Crystal & Space group & System & Functional & Result \\
\hline
Ni2Si (dinickel silicide) & #62 & Cr_i diffusion, lattice constants ordered as b < a < c & r2SCAN & QTAIM charge of Cr in the ground-state configuration 0.85 e; m_Cr, lowest-energy state 2.90 μB; ΔV_rel (ground state) 22.2 Å³; d_min(Cr-Si) in the lowest-energy configuration 2.46 Å; d_min(Cr-Ni) in the lowest-energy configuration 2.59 Å \\
Ni2Al3 & P-3m1 & Cr migration by the vacancy mechanism, on Ni's site, paired with a vacancy of Ni & r2SCAN & net Bader charge of the Cr atom in the transition state -0.05 e; transition-state chromium magnetic moment 2.78 μB; relaxation volume at the saddle point 7.2 Å³; shortest Cr-Al interatomic distance at the saddle point 2.53 Å; shortest Cr-Ni interatomic distance at the saddle point 2.66 Å \\
Co (cobalt) & #194 & decohesion at a (0001) layer of chromium atoms substituting for cobalt, Cr coverage 4.78 atoms nm⁻² or 1 per 4 primitive 1×1 cells, no net cell charge, cleavage through a 1.98 Å interlayer gap, Cr on the relaxed free surface after separation & PBEsol & q_Bader(Cr) 0.59 e; d_min(Cr-Co) 2.437 Å; Cr height above the topmost host atom 0.06 Å; μ(Cr) 2.29 μB \\
MoP & P-6m2 & interstitial Cr & r2SCAN & q_Bader(Cr) 0.37 e; μ(Cr) 0 μB; V_rel 15.8 Å³; d_min(Cr-P) 2.13 Å; d_min(Cr-Mo) 2.35 Å \\